DFT results

[PET-OMAD-S (machine-learned potential)] Sb16Te5Se in #10 (remark: doubtful: it includes the strain energy of another functional's geometry): alloy formation enthalpy from the R-3m parent compounds Sb8Te3 and Sb8Se3 = 0.355 meV atom⁻¹